At the ωB97M-V//ωB97X-D3(BJ) level, the gas-phase dissociation Fe(C4H6)(CO)3⁺ → Fe(C4H6)(CO)2⁺ + CO (ligand: butadiene) (remark: not checked against measurements; far from the other functionals; the double hybrid and the other functionals disagree; a ground state's spin is unsure) shows a dissociation energy D_0 of 0.95 eV.